Calculated properties

[rev-vdW-DF2] atomic I adsorbed on Al/Rh-terminated RhAl(110) precovered with 7.9 P per nm², 1.01 nm² cell (remark: the layer has a lower arrangement that the search missed; the search may have missed a lower arrangement of the layer): shortest bond from adsorbate I to surface Al = 2.67 Å